PBE gives BiSbSe3 in No. 9 an electron effective mass m* of 0.24 m₀.
LDA predicts that PtGeO2 in P4mm (remark: doubtful) has an electron effective mass m* of 0.38 m₀.
PBE gives MgZn3O4 in R3m (-0.5% biaxial strain in the (10-10) plane) an electron effective mass m* of 0.19 m₀.
LDA gives AlAs2In2P in No. 8 (+0.8% uniaxial deformation along [010]) an electron effective mass m* of 0.05 m₀.
PBE predicts that LaLuO6Sc2 in No. 164 has an electron effective mass m* of 0.92 m₀.
PBE predicts that Ag2O2Pb in No. 15 (-1% uniaxial deformation along [100]) has an electron effective mass m* of 0.57 m₀.
PBEsol predicts that K2MnF6 in Fm-3m (on the lattice of Rb2MnF6) (remark: doubtful) has an electron effective mass m* of 9.26 m₀.
PBE gives rutile-type F2Mn an electron effective mass m* of 0.52 m₀.
r2SCAN gives O6Si2Zr in No. 21 (+3.6% (001) biaxial strain) an electron effective mass m* of 0.68 m₀.
PBEsol gives GeO4Si in No. 14 (+2.25% uniaxial deformation along [001]) an electron effective mass m* of 0.35 m₀.
LDA gives AlNbO4 in No. 115 (remark: doubtful) an electron effective mass m* of 0.71 m₀.
PBE predicts that CdS2Zn in No. 8 (strained +3.6% in shear between [100] and [010]) has an electron effective mass m* of 0.16 m₀.
PBE+D3 predicts that a 2D sheet of Ga2In4SSe5 (+1.5% in-plane biaxial strain) has an electron effective mass m* of 0.18 m₀.
PBE predicts that CaBi2SnO6 in R-3 (+0.75% biaxial strain in the (0001) plane) (remark: doubtful) has an electron effective mass m* of 0.60 m₀.
rSCAN predicts that Al5InP6 in No. 8 (remark: doubtful) has an electron effective mass m* of 0.35 m₀.
PBE predicts that half-Heusler TaFeSb in F-43m (-3% uniaxial strain along [110]) (remark: doubtful) has an electron effective mass m* of 0.33 m₀.
PBE predicts that Al2O4Zn spinel (+1.5% (001) biaxial strain) has an electron effective mass m* of 0.33 m₀.
AM05 predicts that HfGeO4 in I-4m2 has an electron effective mass m* of 0.53 m₀.
PBE gives LaS8ScTa2 in No. 8 (remark: doubtful) an electron effective mass m* of 0.63 m₀.
LDA gives Pb2AlNbO6 in Pmm2 (+1.5% biaxial strain in the (001) plane, other dimensions held) (remark: doubtful) an electron effective mass m* of 0.69 m₀.
PBE+D3(BJ) predicts that CuBiBr2I2 in P2/m (at 6 GPa) has an electron effective mass m* of 0.36 m₀.
LDA gives w-BN ((0001)-plane biaxial strain: +1.5%, cell clamped out of plane) an electron effective mass m* of 0.42 m₀.
r²SCAN+D3(BJ) predicts that InGa5Te6 in Cm (remark: doubtful) has an electron effective mass m* of 0.26 m₀.
Measurements on unstrained WO3 (P21/c) find an electron mass of 0.9 m_e (298 K, approximate value). PBE predicts that WO3 in P1 (-2.25% biaxial strain in the (001) plane, other dimensions held) (remark: doubtful) has an electron effective mass m* of 4.41 m₀.